Computed values

Calculations on HfRh<sub>6</sub>Ga (P4/mmm, tetragonal) with DFT-r2SCAN yield a DOS near E<sub>F</sub> (about ±0.2 eV) of 0.764 states/eV per atom.

Calculations on Cs<sub>2</sub>CrClBr<sub>5</sub> (I4mm, tetragonal) with DFT-PBEsol yield a DOS near E<sub>F</sub> (about ±0.2 eV) of 1.019 states/eV per atom, a spin polarization near the Fermi level of 76.28 % and a maximum local spin moment of 2.120 μ_B.